Crystal  Symmetry  Method  Remark  Density [g/cm³]
BaPd2InSn  P4/nmm  DFT (r2SCAN)  -  7.87
KCu2Mg2V3O12  C2/c  DFT (r2SCAN)  -  3.80
AgHfSi2O7  C2  DFT (r2SCAN)  -  5.61
Mg2ZrIr2  Cmmm  DFT (r2SCAN)  elastically unstable  9.35
YRh5Sn2  Immm  DFT (r2SCAN)  elastically unstable  9.64
HfV4W  F-43m  DFT (r2SCAN)  -  10.4
Zn3Ga4Al2  P3m1  DFT (r2SCAN)  -  5.90
Y2Au4Zn3Al  P-4m2  DFT (r2SCAN)  elastically unstable  10.2
SrBi2  Cmcm  r2SCAN+rVV10  -  8.41
ordered MgIn0.2Ga0.8  P4/mmm  DFT (r2SCAN)  -  4.39
Bi2S2ICl  Pmm2  r2SCAN+rVV10  -  5.69
Co3Sb4O6F6  R3  r2SCAN+U  -  5.31